DFT results

* HgTe (F-43m), +1.6% uniaxial strain along [110]: MACE-MPA-0 (machine-learned potential) total energy per atom referenced to zero strain 1.185 meV atom⁻¹, uniaxial stress (tension positive) 0.645 GPa
* SrCaZrTiO₆ (No. 85), +2.4% uniaxial strain along [110]: rigid-ion Morse (force field) total energy per atom referenced to zero strain 4.629 meV atom⁻¹, uniaxial stress (tension positive) 4.730 GPa
* sodium niobium selenide (NaNbSe₂) (No. 194), -1.2% biaxial strain in the (0001) plane: DFT (PBEsol) total energy per atom referenced to zero strain 3.180 meV atom⁻¹, mean in-plane stress σ∥ (positive = tensile) -1.952 GPa
* Bi4AsTe4I (C2/m), +3% biaxial strain in the (100) plane, other dimensions held: PBE+D3(BJ) total energy per atom referenced to zero strain 15.59 meV atom⁻¹, mean in-plane stress σ∥ (positive = tensile) 2.366 GPa